## SnHfO3, 2D sheet
WC results
IP: 5.49 eV

## LiLaSn2O6 (space group Pmm2)
PBE+D3(BJ) results
conduction-band effective mass: 0.24 mₑ